Q: What does LAK on r2SCAN geometries give for a Ga atom (neighbours O at 1.90, 1.91, 1.95, 2.06 and 2.15 Å; nearest metal In at 3.11 Å; 2.55 Å from the defect) at interstitial H (charge +1; as a hydroxyl; nearest metals Zn at 2.5 Å, Ga at 2.6 Å, Zn at 2.6 Å, In at 2.6 Å and In at 2.8 Å) in low-density non-crystalline InGaZnO4 (mass density 4.75 g/cm³) (remark: such values missed their lab check; a learned potential made the glass)?
A: The quadrupole coupling C_Q of ⁷¹Ga is 15.4 MHz and the field-gradient asymmetry η is 0.28.

Task: estimate the transition-state theory on rev-vdW-DF2//r2SCAN+rVV10 result for WCl5 adsorbed on a full inhibitor layer of acetic acid (bound by AcOH + OH* → C2H3O2* + H2O; 3.4 per nm²), less one molecule per cell, on a-SiO2 with an OH site density of 4.1 sites/nm² (surface cell area 1.45 nm², p = 10 Pa) (remark: not checked against measurements; one patch of a glass that a learned potential made; the slab has a lower form; with estimated vibrations).
Answer: log10 of the equilibrium fractional coverage by the intact molecule, ignoring reactions (400 °C) -5.8

Task: estimate the transition-state theory on rev-vdW-DF2//r2SCAN+rVV10 result for the reaction [O]* + Mo(CO)6 → [O]Mo(CO)5* + CO at a full inhibitor layer of CF3COOH (bound by CF3COOH → C2OF3* + O* + ½ H2; 3.9 per nm²), less one molecule per cell, on clean Mo(110) (surface cell area 1.54 nm², p = 10 Pa) (remark: not checked against measurements; with estimated vibrations).
Answer: Arrhenius activation energy of desorption of the gaseous product (250 °C) 0.64 eV and log10 of the rate constant of desorption of the gaseous product in s⁻¹ (250 °C) 12.8

Task: estimate the HSE06 on r2SCAN+rVV10 geometries result for a T-phase (P42/nmc) HfO2 (112) film with 8 layers of metal ions and vacuum on both sides (Miller indices referred to a 3.6 × 3.6 × 5.2 Å cell, 1 HF adsorbed per 36 Å² surface cell on each side) (remark: not checked against measurements; it may have no barrier to the lower form; sensitive to the arrangement of H; only metastable; the k-mesh can miss a band edge).
Answer: ionisation energy (mean of both faces) 9.16 eV, electron affinity (mean of both faces) 3.17 eV and computed band gap (counting any surface states) 5.99 eV

Q: What does r2SCAN+rVV10//rev-vdW-DF2 give for *CH3C(C)CC(CH2)CH2 + *O → *CH3C(C)CC(CH)CH2 + *OH on Ru(10-15) (remark: the same calculation in rev-vdW-DF2 missed its lab check)?
A: The activation barrier from the separately adsorbed reactants is 1.63 eV.

Q: What does DFT (r2SCAN) give for Si (space group Fd-3m) (in tension along [111], other stresses relaxed) (remark: not checked against measurements)?
A: The engineering tensile strain at the peak stress is 17.5 %.